| Compound | Space group | System | Functional | Remark | Result |
|---|---|---|---|---|---|
| mercury zinc telluride HgZn2Te3 | P3m1 | - | DD-PBE0 | - | calculated smallest direct gap 0.768 eV |
| intermetallic Sc4Au6CuAg | I4mm | - | WC | - | density of states within about 0.4 eV of the Fermi level 0.354 states/eV per atom |
| Ba2Y2AsP | Imma | fixed Ba2Sc2AsP cell | PET-OMAD-S (machine-learned potential) | without LO-TO splitting | highest zone-center phonon frequency 248 cm-1 |
| Hf4BN | Cmmm | - | r2SCAN meta-GGA | - | density 12.37 g/cm³; mean distance to the nearest neighbour 2.258 Å; lattice constant a 7.604 Å; lattice constant b 7.685 Å; lattice constant c 3.395 Å; mean distance from the B site to its 6 nearest neighbours 2.317 Å |